According to r2SCAN meta-GGA, the 99Ru Mössbauer spectrum of Zr8Co2Ru (C2/m) has a Ru IS vs. Ru metal of 0.22 mm/s, a Ru quadrupole interaction eQV_zz of -0.24 mm/s, an electric field gradient (EFG) V_zz at ruthenium nuclei of -3.14 ×10²¹ V/m² and an electric field gradient asymmetry η at the ruthenium nucleus of 0.38.
According to r2SCAN meta-GGA, the 99Ru Mössbauer resonance in NbCoRuGa (F-43m, #216) has a Ru IS vs. Ru metal of -0.17 mm/s, a Ru quadrupole interaction eQV_zz of -0.04 mm/s, an electric field gradient (EFG) V_zz at ruthenium nuclei of -0.53 ×10²¹ V/m² and an electric field gradient asymmetry η at the ruthenium nucleus of 0.00.
At the r2SCAN meta-GGA level, the 99Ru Mössbauer spectrum of RuIr3Cu2B3 (Amm2) shows a Ru IS vs. Ru metal of -0.30 mm/s, a Ru quadrupole interaction eQV_zz of -0.22 mm/s, an electric field gradient (EFG) V_zz at ruthenium nuclei of -2.90 ×10²¹ V/m² and an electric field gradient asymmetry η at the ruthenium nucleus of 0.72.
At the r2SCAN meta-GGA level, the 99Ru Mössbauer resonance in Ca2YbRuO6 (P21/c, #14) shows a Ru IS vs. Ru metal of 0.07 mm/s, a Ru quadrupole interaction eQV_zz of -0.10 mm/s, an electric field gradient (EFG) V_zz at ruthenium nuclei of -1.23 ×10²¹ V/m² and an electric field gradient asymmetry η at the ruthenium nucleus of 0.57.